Calculated properties

gaseous Zr(OMe)4(OMe2), name: (dimethyl ether)tetramethoxozirconium by ωB97M-V//ωB97X-D3(BJ) (remark: not checked against measurements) => IE_v 9.26 eV, adiabatic IP 8.08 eV, adiabatic electron affinity (anion is a weakly bound complex of fragments) 1.02 eV, VDE of the anion (dissociated into weakly bound fragments) 2.77 eV
gaseous SeMe(NiPr2), name: (diisopropylamido)(methyl)selenium by B2GP-PLYP-D3(BJ)//ωB97X-D3(BJ) (remark: not checked against measurements) => IE_v 7.78 eV, adiabatic electron affinity (anion is a weakly bound complex of fragments) 0.13 eV, VDE of the anion (dissociated into weakly bound fragments) 2.07 eV
gaseous Cr(C6H6)(CO)3, name: (benzene)tricarbonylchromium by r²SCAN-D4//ωB97X-D3(BJ) (remark: not checked against measurements; the double hybrid and the other functionals disagree; an electronic state is unsure) => IE_v 7.49 eV
gaseous GaMe2(iPr-amd), name: (N,N'-diisopropylacetamidinato)dimethylgallium by ωB97M-V//ωB97X-D3(BJ) (remark: not checked against measurements) => IE_v 7.53 eV, adiabatic IP 7.23 eV
gaseous ScCl2(NEt2), name: dichloro(diethylamido)scandium by PBE0-D3(BJ)//ωB97X-D3(BJ) (remark: not checked against measurements) => IE_v 8.20 eV, adiabatic IP 7.69 eV, electron affinity (vertical) 0.36 eV, EA_adiab 1.09 eV, anion vertical detachment energy 1.36 eV
gaseous SiF3(hmds), name: (bis(trimethylsilyl)amino)trifluorosilane by PBE0-D3(BJ)//ωB97X-D3(BJ) (remark: not checked against measurements) => IE_v 9.21 eV, adiabatic IP 8.77 eV
gaseous RhOI2, name: diiodooxorhodium by B2GP-PLYP-D3(BJ)//ωB97X-D3(BJ) (remark: not checked against measurements; this method's vertical and adiabatic electronic energies are in an impossible order, so at least one is poor) => IE_v 8.99 eV, adiabatic ionisation potential (AIP) for forming the rearranged cation 9.85 eV
gaseous MnCp(CO)2(NH3), name: amminedicarbonyl(cyclopentadienyl)manganese by r²SCAN-D4//ωB97X-D3(BJ) (remark: not checked against measurements) => IE_v 6.59 eV, VDE of the anion (dissociated into weakly bound fragments) 2.01 eV